DFT results

compound; symmetry; system; theory; remark; result
Mo₂C; Pbcn; Ca diffusing by the vacancy mechanism, on Mo's site, paired with a vacancy of Mo, axes a < c < b; r2SCAN; "not checked against measurements; activation energies built on it missed their lab check"; "migration barrier (along [001]) 3.67 eV; upper bound on the migration barrier (within the (010) plane) 3.75 eV; upper bound on the migration barrier (in all three dimensions) 3.90 eV; top of the highest hop in which the guest moves (above the lowest guest-vacancy pair) 2.83 eV"
cubic Y2O3; Ia-3; Be migration by the interstitial mechanism, path: the lowest for long-range travel, charge +2; PBEsol; not checked against measurements; migration barrier 1.84 eV
rock salt TaC; -; He interstitial migration, path: the lowest for long-range travel; r2SCAN; not checked against measurements; "migration barrier 0.64 eV; migration volume (positive if pressure raises the barrier) 2.0 Å³; slope of the migration barrier with tensile biaxial strain in the (001) plane (minimum over orientations) -271 meV/%; slope of the migration barrier with tensile biaxial strain in the (001) plane (maximum over orientations) 34 meV/%; slope of the migration barrier with tensile strain under uniaxial stress along [100] (minimum over orientations) -115 meV/%; slope of the migration barrier with tensile strain under uniaxial stress along [100] (maximum over orientations) 143 meV/%"
NbB2; P6/mmm; W migration by the vacancy mechanism, on Nb's site, paired with a vacancy of Nb; RPBE on r2SCAN geometries; "not checked against measurements; activation energies built on it missed their lab check"; "migration barrier (within the (001) plane) 5.55 eV; upper bound on the migration barrier (in all three dimensions) 7.96 eV; top of the highest hop in which the guest moves (above the lowest guest-vacancy pair) 5.28 eV"
Ta; P4₂/mnm; Rh interstitial migration; RPBE on r2SCAN geometries; "not checked against measurements; activation energies built on it missed their lab check"; migration barrier (in all three dimensions) 1.21 eV
diffusion of the interstitial H along the Σ5 (310)[001] symmetric tilt grain boundary in L12 Al3Sc; -; -; RPBE; not checked against measurements; "migration barrier (along [001]) 0.27 eV; migration barrier (along [1-30]) 0.72 eV; migration barrier in the easiest direction minus the bulk's 0.13 eV; migration barrier in the easiest direction minus the bulk's, plus the segregation energy -0.54 eV"
Ti₂CN; I4₁/amd; Cd interstitial migration, an ordered alloy; optB86b-vdW on r2SCAN geometries; not checked against measurements; "migration barrier (along [100]) 2.03 eV; migration barrier (in all three dimensions) 2.35 eV; solution energy at the highest saddle (against bulk Cd) 13.58 eV; energy of the true interstitial above the lowest form, where it takes a host atom's site 1.25 eV; migration barrier as a true interstitial, never resting on a host atom's site 0.78 eV"
NbN; P6̄m2; Pt diffusing by the vacancy mechanism, on Nb's site, paired with a vacancy of Nb; PBEsol on r2SCAN geometries; "not checked against measurements; activation energies built on it missed their lab check"; "migration barrier (within the (001) plane) 3.23 eV; upper bound on the migration barrier (in all three dimensions) 3.81 eV; top of the highest hop in which the guest moves (above the lowest guest-vacancy pair) 2.79 eV"
diffusion of the B interstitial or interstitialcy along the Σ3 (112)[1-10] symmetric tilt grain boundary in diamond-cubic Si; -; charge +1; r2SCAN; "not checked against measurements; no finite-size charge correction"; "migration barrier (along [1-10]) 1.37 eV; migration barrier (along [11-1]) 1.63 eV; migration barrier in the easiest direction minus the bulk's 0.63 eV"
Ta₂N; P3̄1m; Zn interstitial migration; PBEsol on r2SCAN geometries; not checked against measurements; "migration barrier (within the (001) plane) 1.42 eV; migration barrier (in all three dimensions) 3.06 eV; solution energy at the highest saddle (against bulk Zn) 6.91 eV; energy of the true interstitial above the lowest form, where it takes a host atom's site 0.00 eV; migration barrier as a true interstitial, never resting on a host atom's site 1.42 eV"
MoP; P-6m2; Fe migration by the vacancy mechanism, on Mo's site, paired with a vacancy of Mo; PBEsol on r2SCAN geometries; "not checked against measurements; activation energies built on it missed their lab check"; "migration barrier (within the (001) plane) 3.90 eV; upper bound on the migration barrier (in all three dimensions) 5.52 eV; top of the highest hop in which the guest moves (above the lowest guest-vacancy pair) 1.90 eV"
ScAl; Pm-3m; Sn migration by the vacancy mechanism, on Al's site, paired with a vacancy of Al; optB86b-vdW on r2SCAN geometries; "not checked against measurements; the whole cell distorts, so it may depend on the cell's size; an upper bound; activation energies built on it missed their lab check"; "migration barrier (in all three dimensions) 2.44 eV; top of the highest hop in which the guest moves (above the lowest guest-vacancy pair) 2.29 eV"
Ta2C; P-3m1; La migration by the vacancy mechanism, on Ta's site, paired with a vacancy of Ta; PBEsol on r2SCAN geometries; "not checked against measurements; activation energies built on it missed their lab check"; "migration barrier (within the (001) plane) 4.84 eV; upper bound on the migration barrier (in all three dimensions) 6.91 eV; top of the highest hop in which the guest moves (above the lowest guest-vacancy pair) 4.84 eV"
RuSi; Pm-3m; Pt migration by the interstitial mechanism; r2SCAN; not checked against measurements; "migration barrier (in all three dimensions) 0.56 eV; solution energy at the highest saddle (against bulk Pt) 8.38 eV; energy of the true interstitial above the lowest form, where it takes a host atom's site 0.32 eV; migration barrier as a true interstitial, never resting on a host atom's site 0.24 eV"
Mo₃Si; Pm3̄n; Pd diffusing by the vacancy mechanism, on Mo's site, paired with a vacancy of Mo; optB86b-vdW on r2SCAN geometries; "not checked against measurements; an upper bound; activation energies built on it missed their lab check"; "migration barrier (along [010]) 2.94 eV; upper bound on the migration barrier (in all three dimensions) 3.13 eV; top of the highest hop in which the guest moves (above the lowest guest-vacancy pair) 1.73 eV"
Ti2N; P42/mnm; Ga migration by the interstitial mechanism; optB86b-vdW on r2SCAN geometries; not checked against measurements; "migration barrier (along [001]) 0.08 eV; migration barrier (in all three dimensions) 2.44 eV; solution energy at the highest saddle (against bulk Ga) 3.73 eV"
diffusion of the interstitial O in bulk NiSi2; -; -; r2SCAN; this method missed its lab check; migration barrier 0.96 eV
Al₂Au; Fm3̄m; In diffusing by the vacancy mechanism, on Al's site, paired with a vacancy of Al; RPBE on r2SCAN geometries; "not checked against measurements; activation energies built on it missed their lab check"; "migration barrier (in all three dimensions) 0.87 eV; top of the highest hop in which the guest moves (above the lowest guest-vacancy pair) 0.60 eV"
TaB₂; P6/mmm; In diffusing by the vacancy mechanism, on Ta's site, paired with a vacancy of Ta; optB86b-vdW on r2SCAN geometries; "not checked against measurements; activation energies built on it missed their lab check"; "migration barrier (within the (001) plane) 5.55 eV; upper bound on the migration barrier (in all three dimensions) 7.93 eV; top of the highest hop in which the guest moves (above the lowest guest-vacancy pair) 0.76 eV"
AlIr; Pm3̄m; Hf diffusing by the vacancy mechanism, starting from Hf on Ir's site and a vacancy of Ir, whose lowest pair has Hf moved to Al's site; PBEsol on r2SCAN geometries; "not checked against measurements; an upper bound; activation energies built on it missed their lab check"; "migration barrier (in all three dimensions) 4.29 eV; top of the highest hop in which the guest moves (above the lowest guest-vacancy pair) 1.94 eV"
argutite (GeO₂); -; Be interstitial migration, path: the lowest for long-range travel along one line, charge +2; PBEsol; not checked against measurements; "migration barrier 0.60 eV; migration volume (positive if pressure raises the barrier) 0.5 Å³; slope of the migration barrier with tensile biaxial strain in the (001) plane -48 meV/%; slope of the migration barrier with tensile strain under uniaxial stress along [100] (minimum over orientations) -31 meV/%; slope of the migration barrier with tensile strain under uniaxial stress along [100] (maximum over orientations) 8 meV/%"
cubic BAs; -; Ru interstitial migration, path: the lowest for long-range travel, charge 0; HSE06; not checked against measurements; "migration barrier 2.16 eV; migration volume (positive if pressure raises the barrier) 5.4 Å³; slope of the migration barrier with tensile biaxial strain in the (001) plane (minimum over orientations) -104 meV/%; slope of the migration barrier with tensile biaxial strain in the (001) plane (maximum over orientations) -29 meV/%; slope of the migration barrier with tensile strain under uniaxial stress along [110] (minimum over orientations) -113 meV/%; slope of the migration barrier with tensile strain under uniaxial stress along [110] (maximum over orientations) 11 meV/%"
rhombohedral perovskite AlLaO₃; -; He interstitial migration, path: the lowest for long-range travel, charge 0; HSE06; not checked against measurements; migration barrier 0.91 eV
HfB₂; P6/mmm; Ni diffusing by the vacancy mechanism, on Hf's site, paired with a vacancy of Hf; RPBE on r2SCAN geometries; "not checked against measurements; a lower path may be missing; activation energies built on it missed their lab check"; "migration barrier (within the (001) plane) 4.12 eV; top of the highest hop in which the guest moves (above the lowest guest-vacancy pair) 4.12 eV"